Computed values

formula, case, method, remark, quadrupole coupling C_Q of ¹⁷O [MHz], field-gradient asymmetry η
amorphous InGaZnO4 (cooled at 270 K/ps), "O atom (bonded to 1 Ga and 2 Zn at 1.79 to 1.95 Å), defect-free, quenched sample 7", DFT (r2SCAN), such values missed their lab check; a learned potential made the glass, 5.19, 0.63